compound, space group, case, method, remark, formation energy [eV/atom], lab value
HfNbTiN3, Imm2, -, SevenNet-0 (machine-learned potential), -, -1.53, -
intermetallic CaZrCo10, P6/mmm, -, PET-OMat-S (machine-learned potential), -, -0.01, -
CoFe2Pt, P4/mmm, -, DFT (PBEsol), not the ground state, -0.05, -
Na3LiS4 (sodium lithium sulfide), P-3m1, -, PET-MAD-S 1.6+D3(BJ) (machine-learned potential), -, -1.10, -
Ba2FeNbO6 (barium iron niobium oxide), P4/mmm, -, DFT (PBE), -, -2.51, -
Al4P3As, Amm2, -, DFT-LDA, -, -0.57, -
Al4AsSb3, Amm2, -, PBEsol+D3, -, -0.16, -
MgZn5O6 (magnesium zinc oxide), Cm, -, DFT (PBE), doubtful: it includes the strain energy of another functional's geometry, -1.61, -
Pb2HgS2Te, I4mm, -, DFT (PBE), -, -0.22, -
Cs2AuBiI6 (cesium gold bismuth iodide), P4/mmm, -, DFT (PBEsol), doubtful: it includes the strain energy of another functional's geometry, -0.94, -
TiTaCN, P4/mmm, -, DFT (PBEsol), -, -1.21, -
SrAg2As2 (strontium silver arsenide), P4/nmm, -, DFT (PBE), doubtful: it includes the strain energy of another functional's geometry, -0.42, -
GaAlN2 (gallium aluminum nitride), C2/m, -, DFT (PBEsol), -, -0.74, -
W2CrO9 (tungsten chromium oxide), Cmmm, -, DFT (PBE), doubtful: it includes the strain energy of another functional's geometry, -1.87, -
LiAgF2 (lithium silver fluoride), R-3m, -, SevenNet-0+D3(BJ) (machine-learned potential), -, -1.95, -
MgSnO2, P4mm, -, DFT-LDA, -, -2.01, -
alpha-quartz SiO2, P3221, -, r2SCAN+D3(BJ), doubtful: it includes the strain energy of another functional's geometry, -2.95, "formation enthalpy -910.9 kJ/mol (low quartz (α-quartz), 298 K)"
In3P2As, P3m1, P3m1 order with 33% unlike pairs, r2SCAN+rVV10, doubtful: it includes the strain energy of another functional's geometry, -0.34, -
NbP (niobium phosphide), P-6m2, -, revPBE, doubtful: it includes the strain energy of another functional's geometry, -0.98, -
SrLuNi4O7 (strontium lutetium nickel oxide), Cmc21, -, PBE+U, -, -1.90, -
Ge9Si7, Cm, -, PET-MAD-S 1.6 (machine-learned potential), -, 0.00, -
intermetallic CaBi2Pb, P4/mmm, -, DFT (PBEsol), -, -0.43, -
SnW2SiO8, Imm2, -, LAK, doubtful: it includes the strain energy of another functional's geometry, -2.02, -
CaAl2HfO6 (calcium aluminum hafnium oxide), I-42m, -, MACE-MPA-0 (machine-learned potential), -, -3.19, -
TaMoSe3Te, P3m1, -, DFT-LDA, doubtful: it includes the strain energy of another functional's geometry, -0.60, -
WPtS4 (tungsten platinum sulfide), P2/m, -, SevenNet-l3i5 (machine-learned potential), doubtful: it includes the strain energy of another functional's geometry, -0.35, -
Mg2Sn2Se3Te3, Cm, -, DFT (PBEsol), -, -0.48, -
intermetallic AgAuBi2, Immm, -, SCAN, doubtful: it includes the strain energy of another functional's geometry, 0.13, -
In3Na5O4 (indium sodium oxide), Pmm2, -, DFT (PBEsol), doubtful: it includes the strain energy of another functional's geometry, -1.02, -
VW2N3 (vanadium tungsten nitride), R32, R32 order with 58% unlike pairs, RPBE, doubtful: it includes the strain energy of another functional's geometry, -0.29, -
CuO (copper oxide), Cmce, -, SevenNet-0 (machine-learned potential), doubtful: it includes the strain energy of another functional's geometry, -0.48, CuO (C2/c): formation enthalpy -37.1 kcal/mol (298 K)
TiVCSi, R3m, -, r2SCAN meta-GGA, -, -0.62, -